Calculations on intermetallic GdNbRu2 (No. 225) with DFT (r2SCAN) yield a mean atomic volume of 18 A^3/atom. Calculations on In4SbS8 (Cm) with DFT-PBEsol yield a mean atomic volume of 25 A^3/atom. With hybrid DFT (HSE06), we obtain for BaSrMgTeO6 (No. 216) a mean atomic volume of 13 A^3/atom. With r²SCAN+U, we obtain for the copper iron gold oxide CuFeAu2O4 (No. 10) a mean atomic volume of 12 A^3/atom. Calculations on the titanium tin oxide TiSnO4 (No. 141) with DFT (r2SCAN) yield a mean atomic volume of 12 A^3/atom. Calculations on intermetallic CaIn2Bi (No. 123) with r²SCAN+rVV10 yield a mean atomic volume of 27 A^3/atom. Calculations on melilite-type Sr2ZnSi2O7 with r²SCAN0 yield a mean atomic volume of 14 A^3/atom. With r²SCAN+U, we obtain for the magnesium manganese oxide Mg8Mn3O11 (No. 166) a mean atomic volume of 10 A^3/atom.